Computed values

According to MACE-MPA-0 (machine-learned potential), Hf2Nb2MoC5 (R-3m) has an energy of formation of -0.60 eV/atom.